Computed values

Calculations on AgTl₄RbO₂S in P4/mmm with MS0 (remark: doubtful: the cell and its end members may not have kept one structure) yield an energy of mixing from Rb5AgO2S and Tl5AgO2S in the P4/mmm structure of -5.152 meV/atom. Calculations on AgTl₃Rb₂O₂S in Pmm2 with DFT-HSE06 (remark: doubtful: it includes the strain energy of another functional's geometry) yield an energy of mixing from Rb5AgO2S and Tl5AgO2S in the P4/mmm structure of -6.196 meV/atom.